{"formula": "magnesium cadmium mercury telluride MgCd3HgTe5", "sg": "Imm2, orthorhombic", "case": "neutral cadmium vacancy (site 2 of 3), 30 atoms/cell", "xc": "DFT-PBE", "remark": "doubtful: the moment doesn't fit the electron count, so bands are partly filled on this k-mesh", "net spin magnetisation per cell [μ_B]": 1.153, "maximum local spin moment [μ_B]": 0.101}
{"formula": "W3SiGe5", "sg": "Fmm2", "case": "(010) surface, 21.2 Å film", "xc": "DFT-PBE", "electron work function [eV]": 4.35}